{"compound": "the gas-phase ion-pair formation e⁻ + Si(CF3)Cl2 → SiCl2⁺ + CF3⁻ + e⁻", "method": "r²SCAN-D4//ωB97X-D3(BJ)", "remark": "not checked against measurements", "thermochemical threshold energy at 0 K [eV]": 9.63}
{"compound": "the gas-phase dissociative ionization e⁻ + CrOBr3 → CrOBr2 + Br⁺ + 2 e⁻", "method": "ωB97M-V//ωB97X-D3(BJ)", "remark": "not checked against measurements; unsure, as CCSD(T) disagrees", "thermochemical threshold energy at 0 K [eV]": 13.05}
{"compound": "gas-phase dissociative ionization e⁻ + SiMe(OMe)2 → SiMe(OMe) + OCH3⁺ (rearranged) + 2 e⁻", "method": "ωB97M-V//ωB97X-D3(BJ)", "remark": "not checked against measurements", "thermochemical threshold energy at 0 K [eV]": 10.30}
{"compound": "the gas-phase dissociative electron attachment e⁻ + IrF3(OH) → IrF2(OH) + F⁻", "method": "B2GP-PLYP-D3(BJ)//ωB97X-D3(BJ)", "remark": "not checked against measurements", "thermochemical threshold energy at 0 K [eV]": 0.34}
{"compound": "fragmentation of gaseous In(CF3)3 into In(CF3)2 and CF3⁻ upon electron capture", "method": "PBE0-D3(BJ)//ωB97X-D3(BJ)", "remark": "not checked against measurements", "thermochemical threshold energy at 0 K [eV]": 0.78}
{"compound": "gas-phase Pt(O2CH)⁺ production via e⁻ + Pt(O2CH)2 → Pt(O2CH)⁺ + O2CH + 2e⁻", "method": "ωB97M-V//ωB97X-D3(BJ)", "remark": "not checked against measurements", "thermochemical threshold energy at 0 K [eV]": 13.20}
{"compound": "Cl-atom loss on electron ionization of gaseous SnCl2I (products: SnClI⁺ + Cl + 2 e⁻)", "method": "ωB97M-V//ωB97X-D3(BJ)", "remark": "not checked against measurements", "thermochemical threshold energy at 0 K [eV]": 11.18}
{"compound": "gas-phase dissociative ionization e⁻ + B(tBu)Cl2 → BCl2⁺ + tBu + 2 e⁻", "method": "PBE0-D3(BJ)//ωB97X-D3(BJ)", "remark": "not checked against measurements", "thermochemical threshold energy at 0 K [eV]": 11.34}